First-principles data

| Formula | Symmetry | Case | Method | Remark | Electron affinity (EA) [eV] | observed |
|---|---|---|---|---|---|---|
| wurtzite GaAs | P63mc | (10-10) surface, 6.9 Å film | PBEsol | - | 3.9 | GaAs (F-43m): electron affinity = 4.07 eV (300 K) |
| CaSrSTe(11-20) slab | R3m, #160 | film 8.8 angstroms in thickness | PW91 | - | 1.8 | - |
| cubic SrF2(111) slab | Fm-3m, #225 | film 13.3 angstroms in thickness | PW91 | - | 0.7 | - |
| Mo2Te3S | Cm, #8 | free-standing 2D crystal, 3 monolayers | r²SCAN+rVV10 | doubtful | 3.8 | - |
| GaInS2 | R3m, #160 | free-standing 2D crystal, 4 monolayers | r²SCAN+D4 | doubtful | 5.3 | - |
| ZnGeN2 | R3m | (11-20) surface, 4.8 Å film | BLYP | - | 4.7 | - |
| Ge2N2O(010) slab | Cmc21, #36 | film 8.7 angstroms in thickness | PBEsol | - | 4.8 | - |
| SnGe2SSe2 | P3m1 | (11-20) surface, 7.9 Å film | HSE03 | - | 3.8 | - |